Calculated properties

HISS predicts that In$_{4}$GaPAs$_{4}$ (#44) has a calculated energy band gap of 1.04 eV. DFT (PBEsol) predicts that MgSn$_{2}$Se$_{3}$ (#164) has a volumetric mass density of 5.608 g cm⁻³, a nearest-neighbor distance averaged over all atoms of 2.870 angstrom, a lattice constant a of 4.109 angstrom, a c lattice constant of 10.10 angstrom and an average Mg-site bond length (6 nearest neighbors) of 2.786 angstrom. DFT (PBEsol) gives MgHg$_{2}$Cd$_{3}$S$_{3}$Te$_{3}$ (#157) a bulk modulus of 47 GPa. SevenNet-l3i5 (machine-learned potential) gives CdZn3S3Se (R3m) a c$_{44}$ of 18.55 GPa, a Poisson's ratio (Voigt–Reuss–Hill average) of 0.339, a v$_{L}$ (polycrystal) of 4.511 km s⁻¹, an isotropic aggregate V$_{S}$ of 2.229 km s⁻¹ and a Debye temperature from elastic constants of 263.7 K. DFT (PBEsol) gives MgBe$_{4}$S$_{2}$Se$_{3}$ (#44) a G$_{H}$ of 37.99 GPa, a VRH-averaged elastic modulus E of 97.94 GPa, a Poisson's ratio (Voigt–Reuss–Hill average) of 0.289, a v$_{L}$ (polycrystal) of 6.074 km s⁻¹ and an isotropic aggregate V$_{S}$ of 3.308 km s⁻¹. PET-OMat-S (machine-learned potential) gives Y$_{2}$AsN (#123) (remark: without LO-TO splitting) a highest phonon wavenumber at q = 0 (without LO–TO splitting) of 278 1/cm. B3PW91 gives ScSbV$_{2}$O$_{8}$ (#3) a calculated min. direct gap of 3.984 eV. r²SCAN+SOC gives MgAg$_{2}$Cu (#139) (biaxially strained by -1.2% in the (110) plane) a calculated energy band gap of 0.00 eV. PBEsol+SOC predicts that Bi$_{2}$AsSeS (#12) (remark: doubtful: it includes the strain energy of another functional's geometry) has a formation energy from the elements of -0.17 eV per atom. AM05 gives Pb$_{4}$Sn$_{2}$S$_{2}$Te$_{3}$Se (#5) an atomic volume of 29.5 Å³ per atom. MACE-MPA-0 (machine-learned potential) gives Y$_{2}$OsAgC (#123) a formation energy from the elements of -0.41 eV per atom. rSCAN predicts that TiBiS$_{2}$ (#187) has a calculated energy band gap of 0.00 eV. DFT (PBEsol) predicts that Cd$_{4}$MnSe$_{2}$Te$_{3}$ (#44) (remark: not the ground state; without LO-TO splitting) has a highest phonon wavenumber at q = 0 (without LO–TO splitting) of 196 1/cm. r²SCAN+SOC predicts that LaPt4Ag (P-6m2) has an atomic volume of 19.0 Å³ per atom. r2SCAN meta-GGA gives Rh$_{2}$PdAl$_{3}$ (#123) (remark: doubtful) a basal-plane resistivity scaling figure of merit (ρ$_{0λ}$) of 17.32 10⁻¹⁶ Ω m². DFT-LDA gives SrCa$_{2}$Se$_{3}$ (#164) a calculated energy band gap of 1.78 eV.